Calculated properties

Calculations on a Si atom (bonded to 3 N at 1.76 to 1.85 Å and 1 Si at 2.58 Å; 1.7 Å from the defect's centre; 4.5 Å into the amorphous Si3N4 from the interface at the Ga face (0001) of GaN) at an N vacancy (charge -1; 3.4 Å into the amorphous Si3N4 from the interface at the Ga face (0001) of GaN) in a stack of GaN with Si3N4 films on its polar faces with PBEsol ΔSCF on HSE06 geometries (remark: atoms' shifts narrowly missed their lab check; one small model of the interface; the frozen core made Si's shifts 12% too large in test molecules) yield a ΔEB(Si 2p) relative to the same atom in the defect-free system of -1.74 eV, an initial-state Si 2p binding energy shift relative to the same atom in the defect-free structure of -1.17 eV and a final-state (screening) contribution to the Si 2p binding energy shift relative to the same atom in the defect-free structure of -0.57 eV.
Calculations on the complex formed by the Li interstitial and substitutional Zn in diamond cubic Si (space group Fd-3m) (charge 0, spin 1/2, about C1 symmetry, nucleus: Si with 4 Si at 2.36 to 2.37 Å, 3.82 Å from the atom with the most spin) with HSE06 (remark: probably depends on the cell's size; the isotropic part lacks core polarization) yield a ²⁹Si HFC Axx (principal value of smallest magnitude) of -5.36 MHz, a median-magnitude eigenvalue of A(²⁹Si) of -5.87 MHz and a silicon-29 hyperfine interaction along the principal axis of strongest coupling of -20.4 MHz.
Calculations on C interstitial migration in Mo3Si (space group Pm-3n) with r²SCAN + harmonic transition-state theory (remark: not checked against measurements; most of the impurity would be trapped at vacancies, so a measured diffusivity would be lower) yield a log₁₀[D(100 °C)/(m² s⁻¹)] of -11.7, a log₁₀[D(400 °C)/(m² s⁻¹)] of -9.4, a log₁₀[D(800 °C)/(m² s⁻¹)] of -8.5, an Arrhenius activation energy Ea of diffusion at 400 °C of 0.36 eV and a log10 D0 (D0 in m²/s, T = 400 °C) of -6.7.
With rev-vdW-DF2//r²SCAN+rVV10, we obtain for the etch reaction 1/2 Cu2O(s) + HCl(g) + TMEDA(g) → CuCl(TMEDA)(g) + 0.5 H2O(g) (TMEDA = tetramethylethylenediamine) of bulk Cu2O (space group Pn-3m) (remark: only r2SCAN+rVV10 has a lab check's verdict) an overall reaction energy per atom removed of -0.52 eV.
With HISS, we obtain for C at an interstitial site near the interface between (0001)-oriented 4H-SiC and its Al2O3 overlayer (4.0 Å into a-Al2O3 from interface 2 (C-face 4H-SiC(000-1)/Al2O3), coordinated by 1 Al and 2 O in charge state +2, by 5 Al in charge state -4) (remark: one site in one model; includes a wider rearrangement of the stack; the defect moves or rebonds away from this site; not converged with the cell's size; its depth differs with its charge; the same calculation in HSE06 missed its lab check) an effective correlation energy U_eff at charge state -3 of 0.82 eV.
With DLPNO-CCSD(T)/CBS//B3LYP-D4 plus ωB97M-V/SMD solvation, we obtain for the aqueous cleavage of the Si-P bond of SiH2(OH)-PH2 (a cluster model of phosphorus-doped silicon) by F⁻ with NH4⁺ (3 further explicit waters, etchant at 1 mol/L, its parts already together, associative path) (remark: this method missed its lab check; the change with temperature is unreliable) a log10 of the Eyring rate constant per bond (s⁻¹) at 80 °C and 1 M preassociated etchant of 4.7.
With rev-vdW-DF2//r²SCAN+rVV10, we obtain for the reaction H(surface) + 1/2 Cl2(g) → Cl(surface) + 1/2 H2(g) on diamond(111), with one H on each top C atom, after replacing 9.1 H per nm² by Cl (lateral cell area of 0.88 nm²) (remark: r2SCAN+rVV10 missed its lab check on metals) an avg. reaction energy, zero to current coverage of 0.31 eV.
With RPBE, we obtain for Ni at the Rh(111)/TiN(111) coincidence interface with N-terminated TiN (1 solute per 1.00 nm², 16:13 surface unit cell match, twist angle 13.9°, TiN strain -0.4% and -0.4%) (remark: the same calculation in r2SCAN missed its lab check; an idealized interface, with no sites tried inside the TiN) a Rice-Wang strengthening energy per solute atom (positive = strengthening, negative = embrittling), solute remaining on the Rh surface of 0.26 eV.
With HSE06 ΔSCF on r²SCAN+rVV10 geometries, we obtain for a C atom (in C5HF6O2; bonded to H and 2 C) of reacted hexafluoroacetylacetone (enol) (split into C5HF6O2 (on Zn) and H (on O)) on fluorinated wurtzite ZnO(10-10), with 11.9 F per nm² (coverage 0.75 per nm²) (remark: not checked against measurements; the surface is metastable, as it has a lower form; other products may be lower) a C 1s BE shift from C bonded to H and 2 C in Hhfac vapor of -0.56 eV.
With RPBE//r²SCAN+rVV10, we obtain for the reaction Zr* + 4 F* + 4 Hhfac(g) → Zr vacancy + Zr(hfac)4(g) + 4 HF(g) at a top Zr atom (originally bonded to 6 F) on amorphous ZrF4 (lateral cell area of 1.39 nm²) (remark: r2SCAN+rVV10 missed its lab check on which materials etch; one site of one small amorphous model) an overall reaction energy per atom removed of 2.74 eV.
Calculations on Ti(NMe2)4 adsorbed on Ge(100)-(2×1), with one OH and one H on each dimer, and every OH on the same side of the row (molecular adsorption, coverage 0.78 nm⁻²) with ωB97M-V//r²SCAN+rVV10 (remark: not checked against measurements; at best metastable, as a reacted form is lower in r2SCAN+rVV10) yield an energy of adsorption, negative when adsorption is favorable of -0.98 eV.
With r2SCAN, we obtain for an O atom (bonded to 4 In; 3.67 Å from the defect) at an O vacancy with one H 4.1 Å away (charge -1; as H on metal; the missing O was bonded to 2 Ga and 1 Zn; the metals nearest to the vacant site are In at 2.0 Å, In at 2.1 Å, In at 2.4 Å, Ga at 2.8 Å and Ga at 3.5 Å) in amorphous InGaZnO4 (remark: such values missed their lab check; a learned potential made the glass; it may ionize in a larger cell; metals trap two of the electrons, and in HSE06 such forms are almost never as stable as charge +1) a ¹⁷O C_Q of -1.14 MHz and an asymmetry parameter η of the electric field gradient tensor of 0.58.